Computed values

Formula & Space group & Case & Method & Remark & net magnetic moment μ [μB/atom] \\
\hline
FrVTe2 & C2/c & - & r2SCAN+D3(BJ)-ATM & - & 0.50 \\
TmFe2Si2 & I4/mmm & - & HSE06 & - & 0.79 \\
(010) CrZrTaC3 surface & No. 44 & film thickness 4.5 Å & r2SCAN & - & 0.47 \\
CrAl8 & I4/mmm & - & HSE06 & - & 0.41 \\
NaCrSe2 & R3m & (11-20) surface, 9.3 Å film & HSE03 & - & 0.75 \\
Fe2Al & - & (0001) slab, ~10 Å thick ({111} of the parent cubic lattice), outermost Fe replaced by Co & mBEEF & - & 1.45 \\
(11-20) Mn2AuN surface & No. 166 & film thickness 8.6 Å & LDA & - & 1.15 \\
(010) FeZn2 surface & No. 63 & film thickness 13.9 Å & r2SCAN & - & 0.89 \\
Hf2FeCu & P4/mmm & (110) surface, 8.8 Å film & LDA & - & 0.00 \\
MnCu4In & P63mc & (10-10) surface, 4.2 Å film & r2SCAN & - & 0.74 \\
(100) Fe3N2 surface & No. 62 & film thickness 5.7 Å & HISS & - & 1.77 \\
TiRuFeAl & F-43m & (110) surface, 6.3 Å film & r2SCAN & doubtful & 0.41 \\
(10-11) Fe8Al3 surface & No. 166 & film thickness 6.9 Å & r2SCAN & - & 1.87 \\
(110) ScCoPtGa surface & No. 216 & film thickness 6.5 Å & PBEsol & - & 0.00 \\
(010) Sc2MnNiO6 surface & No. 14 & film thickness 8.0 Å & r2SCAN+rVV10 & not the ground state & 0.50 \\
Cs2TlVF6 & - & (110) slab, approx. thickness 13 Å, H instead of the outermost F & HSE06 & - & 0.20 \\